{"compound": "intermetallic Ca3Mg2Al7(100) slab", "space_group": "C2/m", "system": "4.6 Å thick film", "method": "HSE03", "workfunction [eV]": 3.44}
{"compound": "Hf2TaC2N", "space_group": "P3m1", "system": "(11-20) surface, 9.6 Å film", "method": "r2SCAN+SOC", "workfunction [eV]": 3.35}
{"compound": "rutile VO2", "space_group": "P42/mnm", "system": "Rh substituting for V, 1 in 8", "method": "r2SCAN-L", "DOS near EF (about ±0.4 eV) [states/eV per atom]": 0.409, "spin polarization near EF [%]": 88.77, "net spin magnetic moment per cell [μ_B]": 5.99, "largest on-site spin moment [μ_B]": 1.148}
{"compound": "titanium vanadium carbide TiVC2", "space_group": "P63/mmc", "system": "(11-20) face, 4.5 Å thick film", "method": "DFT-HSE06", "calculated bandgap [eV]": 0.00}